First-principles data

Formula & Symmetry & Method & Remark & Bulk-to-shear modulus ratio & Longitudinal sound velocity [km/s] & S-wave velocity V$_S$ [km/s] & Average speed of sound [km/s] & Debye temp. [K] & Theoretical minimum κ$_L$ [W m-1 K-1] \\
\hline
C12H10Cl2NNaO5 & P-1 & r²SCAN+rVV10 & - & 2.54 & 4.04 & 2.05 & 2.30 & 314 & 0.95 \\
Ba$_2$Ag$_3$Ga & #44 & r²SCAN & metallic, and in good metals electrons carry most of the heat & 3.01 & 2.92 & 1.40 & 1.58 & 152 & 0.33 \\